compound; space group; functional; compression modulus [GPa]
Hg3Mg4S3Te4; R3m; PET-OMat-S (machine-learned potential); 39
monoclinic TiMnO4; P21/c, No. 14; SevenNet-0 (machine-learned potential); 166
trigonal LaYCu2O4; P-3m1, No. 164; GAM; 99
tetragonal Ni2CuGa; P4/mmm, No. 123; GGA-PBEsol; 190